DFT results

Within DFT (r2SCAN), La<sub>Zr</sub> in zircon-type ZrSiO<sub>4</sub> is found to have a number of unpaired electrons (q = 0) of 1 and a number of unpaired electrons (q = -1) of 0.0.